{"formula": "one Rh atom on free-standing monolayer 1H-MoS2 with Re in place of one Mo", "case": "at the transition state for passing through", "xc": "r²SCAN+rVV10", "perpendicular distance from the mid-plane of the sheet [Å]": 0.85, "q_Bader(Rh) [e]": 0.15, "μ_Rh (Hirshfeld) [μ_B]": 0.20, "net spin moment [μ_B]": 0, "minimum Rh–S distance [Å]": 2.26, "minimum Rh–Re distance [Å]": 2.43}
{"formula": "one Ag atom on free-standing pristine monolayer 1T-HfS2", "case": "at the transition state for passing through", "xc": "r²SCAN+rVV10", "perpendicular distance from the mid-plane of the sheet [Å]": 0.05, "q_Bader(Ag) [e]": 0.20, "minimum Ag–S distance [Å]": 2.40, "minimum Ag–Hf distance [Å]": 2.58, "sheet deformation energy [eV]": 3.39}
{"formula": "one Li atom on free-standing pristine monolayer InSe", "case": "where it lands", "xc": "r²SCAN+rVV10", "remark": "this method missed its lab check", "perpendicular distance from the mid-plane of the sheet [Å]": 3.89}
{"formula": "one Cr atom on free-standing monolayer 1H-MoS2 with Re in place of one Mo", "case": "at the transition state for passing through", "xc": "r²SCAN+rVV10", "remark": "the top is a crossing of two electronic states", "perpendicular distance from the mid-plane of the sheet [Å]": 0.05, "q_Bader(Cr) [e]": 0.96, "μ_Cr (Hirshfeld) [μ_B]": 0.69, "net spin moment [μ_B]": 1, "minimum Cr–Re distance [Å]": 2.29, "minimum Cr–Mo distance [Å]": 2.29}
{"formula": "isolated W atom on substrate-free 1T-HfS2 single layer with a cross-layer S vacancy pair on nearest-neighbour top and bottom sites", "case": "at its adsorption site", "xc": "r²SCAN+rVV10", "remark": "this method missed its lab check", "perpendicular distance from the mid-plane of the sheet [Å]": 1.61}
{"formula": "single Bi adatom on a free-standing h-BN monolayer containing a single B vacancy", "case": "at the top of the penetration barrier", "xc": "r²SCAN+rVV10", "remark": "the saddle is unconfirmed", "perpendicular distance from the mid-plane of the sheet [Å]": 0.63, "q_Bader(Bi) [e]": 1.26, "μ_Bi (Hirshfeld) [μ_B]": 0.87, "net spin moment [μ_B]": 2, "minimum Bi–N distance [Å]": 2.09, "sheet deformation energy [eV]": 2.79}
{"formula": "one Pb atom on free-standing pristine monolayer 1H-NbS2", "case": "where it lands", "xc": "rev-vdW-DF2", "remark": "the same calculation in r2SCAN+rVV10 missed its lab check", "perpendicular distance from the mid-plane of the sheet [Å]": 3.38}
{"formula": "one Mo atom on free-standing monolayer 1H-MoSe2 with one Mo vacancy", "case": "at its adsorption site", "xc": "r²SCAN+rVV10", "remark": "this method missed its lab check", "perpendicular distance from the mid-plane of the sheet [Å]": 2.42}
{"formula": "one Pb atom on a suspended graphene membrane with two adjacent carbon atoms missing", "case": "at the top of the penetration barrier", "xc": "r²SCAN+rVV10", "remark": "the highest hop lies on one face, not in the crossing", "perpendicular distance from the mid-plane of the sheet [Å]": 1.90, "q_Bader(Pb) [e]": 0.96, "μ_Pb (Hirshfeld) [μ_B]": 0.00, "net spin moment [μ_B]": 0, "minimum Pb–C distance [Å]": 2.48, "sheet deformation energy [eV]": 0.99}
{"formula": "one Sn atom on free-standing graphene with a four-atom hole (one C and its three neighbours)", "case": "at the transition state for passing through", "xc": "r²SCAN+rVV10", "remark": "a lower path may be missing", "perpendicular distance from the mid-plane of the sheet [Å]": 0.02, "q_Bader(Sn) [e]": 1.52, "minimum Sn–C distance [Å]": 2.14, "sheet deformation energy [eV]": 4.77}
{"formula": "Co single atom on suspended monolayer h-BN containing a four-atom vacancy cluster (N + 3 nearest neighbours)", "case": "at its adsorption site", "xc": "r²SCAN+rVV10", "remark": "this method missed its lab check", "perpendicular distance from the mid-plane of the sheet [Å]": 0.03}
{"formula": "single Na atom on unsupported 1H-phase WS2 monolayer with a pore left by removing one W and its full shell of six S", "case": "at the site of strongest binding", "xc": "r²SCAN+rVV10", "perpendicular distance from the mid-plane of the sheet [Å]": 1.51, "q_Bader(Na) [e]": 0.85, "μ_Na (Hirshfeld) [μ_B]": 0.06, "net spin moment [μ_B]": 5, "minimum Na–W distance [Å]": 3.45}
{"formula": "one Pt atom on free-standing pristine monolayer 1H-MoS2", "case": "at the transition state for passing through", "xc": "r²SCAN+rVV10", "perpendicular distance from the mid-plane of the sheet [Å]": 0.23, "q_Bader(Pt) [e]": -0.08, "μ_Pt (Hirshfeld) [μ_B]": 0.16, "net spin moment [μ_B]": 0, "minimum Pt–S distance [Å]": 2.25, "minimum Pt–Mo distance [Å]": 2.41}
{"formula": "single K atom on unsupported 1H-phase WS2 monolayer with a pore left by removing one W and its full shell of six S", "case": "at the top of the penetration barrier", "xc": "r²SCAN+rVV10", "perpendicular distance from the mid-plane of the sheet [Å]": 0.00, "q_Bader(K) [e]": 0.68, "μ_K (Hirshfeld) [μ_B]": 0.02, "net spin moment [μ_B]": 1, "minimum K–W distance [Å]": 3.16, "sheet deformation energy [eV]": 0.21}
{"formula": "single Au atom on freestanding 1H-WS2 monolayer with an S divacancy formed by removing the top and bottom S atoms of one column", "case": "at its adsorption site", "xc": "r²SCAN+rVV10", "remark": "this method missed its lab check", "perpendicular distance from the mid-plane of the sheet [Å]": 2.13}
{"formula": "one Sr atom on free-standing monolayer h-BN with a six-atom hole (one ring)", "case": "at its adsorption site", "xc": "r²SCAN+rVV10", "remark": "this method missed its lab check", "perpendicular distance from the mid-plane of the sheet [Å]": 0.02}